DFT results

Task: estimate the LAK result for Ta5Fe (space group P4/mmm).
Answer: net spin moment 0.09 μB/atom